Si substituting for Ti at the Σ5 (210)[001] symmetric tilt grain boundary in rock-salt TiN (substituting for Ti 1.0 Å from the boundary plane, one solute atom per 0.80 nm²) was studied in DFT (r2SCAN) (remark: not checked against measurements), where its bulk-to-segregation-site energy difference for the solute, substitutional in bulk TiN as reference (negative = exothermic segregation) equals -0.57 eV.